Computed values

At the DFT (r2SCAN) level, SnAlMo₄ (I422) shows a formation energy per atom of 0.30 eV/atom. At the DFT (r2SCAN) level, C₂CuN₂Se₂ (P2₁/c) (same cell size and shape as C₂HgN₂Se₂) shows a net magnetization of 0.14 μB per atom. According to DFT (PBEsol), GaAl3P3Sb (R3m) has a minimum optical phonon frequency ω_min at the Γ point (imaginary modes negative) of 86.18 1/cm. At the TASK level, BN (boron nitride) (Fmm2) (sheared by +3% between the [100] and [010] axes) shows an electron effective mass m* of 0.46 m_0. According to MACE-MPA-0+D3(BJ) (machine-learned potential), NbOBrI₂ (C2/m) ((010) biaxial strain, ε∥ = +1%, ε⊥ = 0) has an elastic strain energy of 0.561 meV/atom and a mean in-plane stress (negative in compression) of 0.279 GPa. According to r²SCAN+rVV10, Pd₃Co (P6₃/mmc) has a theoretical energy band gap of 0.00 eV. According to HSE06+D3, Bi₃ScSb₂Te₉ (P3m1) (ε_[112̄0] = -0.5%, uniaxial) has a volume per atom of 33.0 Å³ per atom. According to rVV10, Ni₂PbBr₆ (P3̄1m) has a net magnetization of 0.44 μB per atom. At the SevenNet-0 (machine-learned potential) level, CH₂P₄ (P1) (remark: doubtful: it includes the strain energy of another functional's geometry) shows a formation energy per atom of 0.25 eV/atom. According to RPA@r²SCAN, Rh₂TaMg (P4/mmm) (remark: doubtful: it includes the strain energy of another functional's geometry) has a formation energy per atom of -0.54 eV/atom. At the DFT (r2SCAN) level, Ti2NbCo6Ni3 (R3m) (-1% biaxial strain in the (11-20) plane) shows an out-of-plane strain normal to (112̄0) of 0.808 %. According to Stillinger-Weber (force field), Cd₃STe₂ (Imm2) (under biaxial strain of -1% in the (001) plane) has a volume per atom of 30.3 Å³ per atom. According to hybrid DFT (HSE06), In₂Au₂Co (P3m1) (remark: doubtful) has a minimum optical phonon frequency ω_min at the Γ point (imaginary modes negative) of 58.82 1/cm. At the WC level, U2BiN2 (I4/mmm) shows an electronic DOS in a window of about ±0.2 eV centered on the Fermi energy of 1.600 states/eV per atom, a spin polarization P close to the Fermi level of 96.29 % and a maximum local spin moment of 1.364 μB. According to DFT (PBEsol), MnNb₅ (P4/mmm) has a volume per atom of 16.2 Å³ per atom. According to MACE-MPA-0 (machine-learned potential), CrVB₄ (Pmma) (remark: without LO-TO splitting) has a highest optical phonon frequency at Γ of 936 1/cm.